DFT results

Crystal	System	Theory	Remark	log10(R_Co(0001)/R_HfO2) for uptake at 250 °C	log10(R_Co(0001)/R_HfO2) for uptake at 400 °C
clean (0001) surface of cobalt in comparison with amorphous HfO2 bearing 6.7 OH per square nanometer	initial uptake of MoO2Cl2 after the inhibitor 3-hexyne (100 Pa; a layer with a one-molecule gap in each cell wherever it stays), precursor at 10 Pa	transition-state theory on optB88-vdW//r²SCAN+rVV10 (no better than guessing on published processes)	r2SCAN+rVV10 missed its lab check on sticking probabilities; first steps on ideal surfaces, not a film's selectivity; one patch of a glass that a learned potential made; this approach missed its lab check on selectivity; uptake on Co(0001) may be too high	0.0	-0.2